Computed values

- NiCr2Te6 (P-31m): r²SCAN+rVV10 plasma energy ħω_p 3.23 eV, square root of the mean-square Fermi velocity 5.09 ×10⁵ m/s, bulk resistivity × electron mean free path 25.0 ×10⁻¹⁶ Ω m², minimum plasma energy ħω_p 2.26 eV, highest plasma frequency ω_p in any direction 3.62 eV, ρ × λ (best axis) 19.9 ×10⁻¹⁶ Ω m²
- Ta4AuAlC2 (P-6m2): r²SCAN plasma energy ħω_p 3.85 eV, square root of the mean-square Fermi velocity 5.01 ×10⁵ m/s, bulk resistivity × electron mean free path 17.6 ×10⁻¹⁶ Ω m², minimum plasma energy ħω_p 2.24 eV, highest plasma frequency ω_p in any direction 4.44 eV, ρ × λ (best axis) 13.1 ×10⁻¹⁶ Ω m²